{"formula": "Sr3Al2P4", "sg": "C2/c", "xc": "r2SCAN+rVV10", "density ρ [g/cm³]": 3.30, "decomposition energy ΔEd (compound minus competing phases) [meV per atom]": -50, "atomisation energy per atom [eV per atom]": 4.25}
{"formula": "BO8SiTaZr (100)", "sg": "I-4m2", "xc": "r²SCAN", "ionization potential (IP) [eV]": 7.4}
{"formula": "Zr6ON2", "sg": "Pnnm", "case": "(012) surface", "xc": "r²SCAN", "work function φ [eV]": 3.1}
{"formula": "O17Sb8Zn3Zr", "sg": "P1", "xc": "HSE06", "calculated minimum direct energy gap [eV]": 2.79}